Simulation summary

Within PBEsol+SOC, the cobalt aluminum sulfide CoAl2S4 (I4_1/amd) (remark: not the ground state) is found to have a highest spin moment of any atom of 2.237 μB and a maximum absolute local orbital moment of 0.190 μB.
the barium titanium hafnium oxide BaTi2HfO6 (Pmn2_1) was studied in HLE16, where its highest spin moment of any atom equals 1.036 μB.
Within r2SCAN+rVV10, Ge-site Ru in post-perovskite MgGeO3 (1 in 6) (remark: doubtful: differences from other cells or methods may come from unequal k-meshes, smearings or other settings) is found to have a highest spin moment of any atom of 1.240 μB.
Within PBEsol+SOC, a (100)-oriented BaCoTe2O8 surface (C2/m) (8.5 Å film) is found to have a highest spin moment of any atom of 1.880 μB and a maximum absolute local orbital moment of 0.029 μB.
ilmenite-type NiTiO3 was studied in MS1 (remark: not the ground state), where its highest spin moment of any atom equals 1.668 μB. When NiTiO3 (R-3) is measured, the ordered moment is 2.25 μB (ilmenite, for Ni).
Within DFT (r2SCAN), the (10-10) surface plane of iron cobalt germanide Fe2Co3Ge (P-3m1) (3.4 Å film) is found to have a highest spin moment of any atom of 3.151 μB.
Within WC, RbMnCl3 (P4/mbm) (remark: not the ground state) is found to have a highest spin moment of any atom of 4.357 μB. Experimentally, RbMnCl3 (phase not stated) has an ordered moment of 3.9 μB (for Mn, 4.2 K, from (100)+(003)+(101) magnetic lines, neutron diffraction).
Within hybrid DFT (HSE06), the cobalt chromium oxide CoCrO4 (Cmcm) is found to have a highest spin moment of any atom of 1.058 μB.
a (11-20)-oriented hexagonal Gd2O3 surface (5.6 Å film) was studied in PBEsol+SOC, where its highest spin moment of any atom equals 6.730 μB and its maximum absolute local orbital moment equals 0.026 μB.
the zirconium chromium nitride Zr7CrN8 (R-3m) was studied in hybrid DFT (HSE06), where its highest spin moment of any atom equals 2.509 μB.
The (010) surface plane of lithium iron aluminum oxide LiFeAl2O6 (C2/m) (16.8 Å film) was studied in hybrid DFT (HSE06) (remark: not the ground state), where its highest spin moment of any atom equals 2.843 μB.
Ba-site Lu in barium lanthanum ruthenium oxide Ba2LaRuO6 (P-1) (25% Lu) was studied in hybrid DFT (HSE06) (remark: not the ground state; doubtful: differences from other cells or methods may come from unequal k-meshes, smearings or other settings), where its highest spin moment of any atom equals 1.825 μB.
Within HLE16, the barium chromium sulfide Ba3Cr2S6 (R-3c) (remark: not the ground state) is found to have a highest spin moment of any atom of 3.766 μB.
the potassium plutonium chloride K2PuCl6 (C2/m) was studied in BEEF-vdW, where its highest spin moment of any atom equals 4.329 μB.
Within DFT (PBEsol), the (100) surface plane of lanthanum iron aluminum oxide La2FeAlO6 (I4/m) (8.1 Å film) (remark: not the ground state; doubtful: the result may have an error that comes from the set-up or the analysis) is found to have a highest spin moment of any atom of 3.822 μB.
Within r2SCAN+rVV10, CsTiSe2 (C2/c) is found to have a highest spin moment of any atom of 0.855 μB.